bond cleavage in Mo(NH₂)Br* yielding Mo(NH₂)* and Br* on the Mo/N-terminated (001) facet of β-phase Mo₂N
functional: r2SCAN+rVV10//rev-vdW-DF2
remark: this method puts whole depositions too far uphill; the program warned about an electronic state
Δ_rE for separately adsorbed species: 0.43 eV

amorphous In-Ga-Zn oxide (In:Ga:Zn = 1:3:2), O atom (bonded to 1 In and 3 Zn; 3.44 Å from the defect) at interstitial H (charge -1; as H on metal; nearest metals Ga at 1.6 Å, Zn at 2.0 Å, Ga at 2.6 Å, Ga at 2.9 Å and Ga at 3.0 Å)
functional: LAK on r2SCAN geometries
remark: such values missed their lab check; a learned potential made the glass; usually not the lowest form at this charge
oxygen-17 quadrupolar coupling C_Q: -2.78 MHz

Hf₂Si₂O₅N₂ (amorphous), reaction Hf-N + NH3 → Hf-NH2 + H-N of one molecule with one Hf-N bond, cleavage of one 2.06 Å bond chosen for a low-lying transition state, between an attacked Hf bonded to 3 O and 2 N and a leaving N bonded to 4 Hf at 94°, 103° and 136° to the cleaved bond
functional: transition-state theory on r2SCAN+rVV10
remark: not checked against measurements; a learned potential made the glass; other bonds change too; may be several orders of magnitude too high; the search is unsure in glasses with a metal; the attacked bond doesn't fully break; no tunnelling or back reaction
decadic logarithm of the rate coefficient in s⁻¹ for a molecule in the site neighbouring the bond at 25 °C: -9.4
reaction rate per bond at 25 °C in equilibrium with a gas reservoir at 1 bar (log10 of the value in s⁻¹): -9.4

Zr in place of Hf at the 180° domain wall on (100) in polar orthorhombic (Pca21) HfO2, with the tetragonal pattern kept and the polar layers in register, charge 0, defect at (0, 0, 0) of the non-polar parent's cell, one defect per 51 Å² of wall
functional: r2SCAN+rVV10
remark: not checked against measurements
absolute value of the defect energy difference between the two domains: 0.000 eV

O₃ + chlorinated monoclinic HfO₂(-111) system with 2.3 terminal and 6.9 bridging Cl per nm², coverage 0.76 per nm², reacted: split into O2Cl (with Cl from the surface, unbound) and O (on Hf), 1 O-O bond opened
functional: HSE06-D3//r2SCAN+rVV10
remark: not checked against measurements; other products may be lower
reactive adsorption energy from the gas (negative if exothermic): 0.08 eV

gaseous SiHEt2, name: diethylhydridosilicon
functional: r2SCAN-D4//ωB97X-D3(BJ)
remark: this method's mean absolute error is over its lab check's limit
adiabatic EA: 0.89 eV

a-In–Ga–Zn–O with cation ratio In:Ga:Zn = 1:4:1, O atom (bonded to 2 In and 1 Ga; 2.69 Å from the defect) at an O vacancy (charge 0; the missing O was bonded to 1 In and 2 Ga; nearest metals Ga at 1.3 Å, Ga at 1.6 Å, In at 2.2 Å, In at 3.4 Å and Ga at 3.4 Å)
functional: LAK on r2SCAN geometries
remark: such values missed their lab check; a learned potential made the glass
oxygen-17 quadrupolar coupling C_Q: 4.75 MHz

gas-phase reaction SbBr2 → SbBr + Br
functional: PBE0-D3(BJ)
BDE at 298 K: 265.5 kJ mol⁻¹
ΔS of reaction at T = 298 K and p = 1 bar: 105 J/(mol K)